With r2SCAN, we obtain for Zrᵢ in monoclinic zirconium dioxide (charge 0) a Bader charge of Zr (one atom 4.5 Å from the defect's centre) of 2.65 e.
Calculations on v_Hf in tetragonal HfSiO₄ (hafnium silicate) [I4₁/amd] (net spin 2 μB at charge +2 and 1 μB at charge +1, in a metastable form at charge +1) with r2SCAN (remark: one charge would lose its carrier to a band; from an extrapolated curve; such values missed their lab check) yield a relaxation energy (charge +2, from the geometry of charge +1) of 0.68 eV and a Huang Rhys factor (charge +2, from the geometry of charge +1) of 16.
With PBEsol, we obtain for the band of the rock of CH3 bonded to Si (2 modes per cell) at the reacting site after the step N-H* + SiMe2(NMe2)2 → N-SiMe(NMe2)2* + CH4 on β-Si₃N₄(0001) with surface densities of 6.0 nm⁻² for NH₂ and 6.0 nm⁻² for NH (1.5 nm² cell) (remark: such values missed their lab check in r2SCAN+rVV10; the product may have lower forms) a harmonic wavenumber (intensity-weighted mean) of 789 cm-1.
Calculations on gaseous P(NH2)2 (name: diamidophosphorus) with ωB97X-D3(BJ) yield a P-N distance (center to ligand) of 1.704 Å and a N-P-N angle of 96 degrees.
Calculations on a short-circuited MoN(0001)/Hf₀.₅Zr₀.₅O₂(111)/MoN(0001) capacitor with a polar Pca2_1 film and N-terminated electrodes (6 cation planes thick, ordered alloy, NiAs-type MoN strained to fit the film, abrupt single-domain model, polarization counted from cubic fluorite) with LDA on r2SCAN+rVV10 geometries (remark: the same calculation in r2SCAN+rVV10 missed its lab check; the electrode is strained by up to 5.4%; an electrode reconstructed; includes any change in the interface's bonding) yield a change in the electron barrier on polarization switching (pointing away from the electrode minus toward it) of 0.21 eV.
Calculations on (111) cleavage through a layer of interstitial N in cubic Si (silicon) [Fd3̄m] (1.95 N per nm² or 1 per 4 primitive cells of the plane, neutral cell, cut between atomic planes 2.36 Å apart, with N in the crystal before cleaving) with r2SCAN (remark: on a k-mesh that may miss the band edges) yield a computed band gap (with any defect levels) of 0.16 eV.
Calculations on gaseous Cr(CO)4⁻ (doublet, anion of: tetracarbonylchromium) with PBE0-D3(BJ)//ωB97X-D3(BJ) yield an electronic energy of the quartet relative to the doublet of 0.26 eV.
Calculations on the reaction SiFCH3* → SiCH3* + F* on Si-terminated NiSi2(111) with optB88-vdW//rev-vdW-DF2 (remark: the same calculation in rev-vdW-DF2 missed its lab check) yield an activation barrier from the adsorbed reactant of 0.55 eV.
Calculations on the reaction O-H* + PH2(tBu) → O-PH(tBu)* + H2 (PH2(tBu) = (tert-butyl)phosphine) on OH-terminated amorphous HfO₂ (6.7 OH nm⁻²) (1.19 nm² cell) with rev-vdW-DF2//r2SCAN+rVV10 (remark: not checked against measurements; one patch of a glass that a learned potential made; other bonds change too) yield a reaction energy (from the separated reactants to the separated products) of 0.38 eV.
With r2SCAN + a Boltzmann size-effect model, we obtain for orthorhombic RuSb [Pnma] ((110) top surface, current in that plane and perpendicular to [001], single crystal with fully diffuse surfaces) (remark: not checked against measurements; its bulk resistivity comes from a calculation that missed its lab check) a square-wire resistivity at 295 K (5 nm wide) of 112 μΩ cm, a square-wire resistivity at 295 K (10 nm wide) of 94.3 μΩ cm and a square-wire resistivity at 295 K (20 nm wide) of 86.0 μΩ cm.
Calculations on Cuᵢ in rutile tin dioxide with r2SCAN (remark: the spin is unsure; a lower state may be missing) yield a unpaired electrons (charge +2) of 1, a unpaired electrons (charge +1) of 0.0 and a local moment on the Cu atom (charge +2, in its PAW sphere) of 0.62 μB.
With r2SCAN+rVV10, we obtain for a surface Ge atom (bonded to H and 3 Ge; 0.7 Å below the adsorbate-free surface's top heavy atom) beside reacted B2H6 (rearranged) on p(2×2) asymmetric-dimer reconstruction of clean Ge(100) (coverage 0.78 per nm²) (remark: other products may be lower) a bond length Ge-H of 1.75 Å, a shortest bond length Ge-Ge of 2.45 Å and a longest bond length Ge-Ge of 2.48 Å.